Simulation summary

| crystal | symmetry | theory | result |
|---|---|---|---|
| AgCa2AtO6 | R3 | r2SCAN | interband ε2 at 0.5 eV 4.9; interband ε2 at 0.75 eV 5.7; interband ε2 at 1 eV 8.6; interband ε2 at 1.25 eV 9.0; interband ε2 at 1.5 eV 8.2; interband ε2 at 2 eV 2.1 |
| In4Au3 | C2/m | r2SCAN | interband ε2 at 3 eV 7.8; interband ε2 at 5 eV 3.5 |
| NiIrP | F-43m | r2SCAN | interband ε2 at 0.5 eV 44; interband ε2 at 0.75 eV 38; interband ε2 at 1 eV 32; interband ε2 at 1.25 eV 24; interband ε2 at 1.5 eV 22; interband ε2 at 2 eV 15 |
| La2PS | Pmmn | r2SCAN+rVV10 | interband ε2 at 3 eV 5.2; interband ε2 at 5 eV 6.8 |
| GaTi4C2Sb | P-6m2 | r2SCAN | interband ε2 at 3 eV 12; interband ε2 at 5 eV 12 |
| MgZr2Ir5B2 | P4/mbm | r2SCAN | interband ε2 at 3 eV 17; interband ε2 at 5 eV 12 |
| Ag2MgSr2 | C2/c | r2SCAN | interband ε2 at 0.5 eV 91; interband ε2 at 0.75 eV 54; interband ε2 at 1 eV 36; interband ε2 at 1.25 eV 23; interband ε2 at 1.5 eV 15; interband ε2 at 2 eV 7.4 |
| BiPd3 | P63/mmc | r2SCAN | interband ε2 at 3 eV 12; interband ε2 at 5 eV 6.9 |
| Rh5NbSi | P4/mmm | r2SCAN | interband ε2 at 0.5 eV 71; interband ε2 at 0.75 eV 43; interband ε2 at 1 eV 36; interband ε2 at 1.25 eV 30; interband ε2 at 1.5 eV 26; interband ε2 at 2 eV 25 |
| SnGaRu2Sc4 | R-3m | r2SCAN | interband ε2 at 0.5 eV 34; interband ε2 at 0.75 eV 34; interband ε2 at 1 eV 42; interband ε2 at 1.25 eV 22; interband ε2 at 1.5 eV 17; interband ε2 at 2 eV 12 |
| Rh2NiFe | I4/mmm | r2SCAN | interband ε2 at 3 eV 14; interband ε2 at 5 eV 5.3 |
| InMgAg2Te4 | I-4 | r2SCAN+rVV10 | interband ε2 at 3 eV 2.9; interband ε2 at 5 eV 8.7 |
| Ga5Zn2Mg4 | P2/m | r2SCAN | interband ε2 at 0.5 eV 160; interband ε2 at 0.75 eV 88; interband ε2 at 1 eV 60; interband ε2 at 1.25 eV 44; interband ε2 at 1.5 eV 32; interband ε2 at 2 eV 19 |
| AgTe | C2/m | r2SCAN+rVV10 | interband ε2 at 0.5 eV 11; interband ε2 at 0.75 eV 16; interband ε2 at 1 eV 14; interband ε2 at 1.25 eV 9.8; interband ε2 at 1.5 eV 8.6; interband ε2 at 2 eV 7.9 |
| Sn2InAg | R3m | r2SCAN | interband ε2 at 0.5 eV 88; interband ε2 at 0.75 eV 70; interband ε2 at 1 eV 57; interband ε2 at 1.25 eV 36; interband ε2 at 1.5 eV 26; interband ε2 at 2 eV 17 |
| La4SrTe5 | I4/mmm | r2SCAN+rVV10 | interband ε2 at 3 eV 1.6; interband ε2 at 5 eV 8.8 |
| GaCuPtBa | R3m | r2SCAN | interband ε2 at 0.5 eV 38; interband ε2 at 0.75 eV 25; interband ε2 at 1 eV 21; interband ε2 at 1.25 eV 18; interband ε2 at 1.5 eV 12; interband ε2 at 2 eV 8.2 |
| RhTa6Sb | Pm-3 | r2SCAN | interband ε2 at 0.5 eV 78; interband ε2 at 0.75 eV 46; interband ε2 at 1 eV 39; interband ε2 at 1.25 eV 42; interband ε2 at 1.5 eV 41; interband ε2 at 2 eV 39 |
| TaNbW4Mo2 | P-4m2 | r2SCAN | interband ε2 at 0.5 eV 44; interband ε2 at 0.75 eV 36; interband ε2 at 1 eV 34; interband ε2 at 1.25 eV 33; interband ε2 at 1.5 eV 32; interband ε2 at 2 eV 20 |
| AgTi2HfN | P4/mmm | r2SCAN | interband ε2 at 0.5 eV 28; interband ε2 at 0.75 eV 18; interband ε2 at 1 eV 31; interband ε2 at 1.25 eV 28; interband ε2 at 1.5 eV 26; interband ε2 at 2 eV 20 |
| FeUSi | Pnma | r2SCAN | interband ε2 at 3 eV 16; interband ε2 at 5 eV 11 |
| Al3ZnAg2 | P4/mmm | r2SCAN | interband ε2 at 3 eV 11; interband ε2 at 5 eV 2.3 |
| Sc5TeSe5 | C2/m | r2SCAN | interband ε2 at 3 eV 5.7; interband ε2 at 5 eV 8.5 |
| SnPt2BaSb | P21/m | r2SCAN | interband ε2 at 3 eV 8.2; interband ε2 at 5 eV 7.6 |
| Zn4NiTi5 | P4/mmm | r2SCAN | interband ε2 at 3 eV 15; interband ε2 at 5 eV 7.0 |
| Nb2La3N6 | I4/mmm | r2SCAN | interband ε2 at 3 eV 6.1; interband ε2 at 5 eV 8.7 |
| Sc3Th5 | P4/mmm | r2SCAN | interband ε2 at 0.5 eV 130; interband ε2 at 0.75 eV 104; interband ε2 at 1 eV 69; interband ε2 at 1.25 eV 57; interband ε2 at 1.5 eV 47; interband ε2 at 2 eV 33 |
| SnNiPt2 | I4/mmm | r2SCAN | interband ε2 at 3 eV 11; interband ε2 at 5 eV 6.3 |
| Pd2Cu3Ag2 | C2/m | r2SCAN | interband ε2 at 3 eV 9.4; interband ε2 at 5 eV 4.8 |
| Pd7MgSe2 | I4/mmm | r2SCAN | interband ε2 at 3 eV 11; interband ε2 at 5 eV 4.8 |
| Al2GaCuSc4 | R-3m | r2SCAN | interband ε2 at 3 eV 14; interband ε2 at 5 eV 7.4 |
| Sn2Pd8As | P4/mmm | r2SCAN | interband ε2 at 3 eV 10; interband ε2 at 5 eV 6.2 |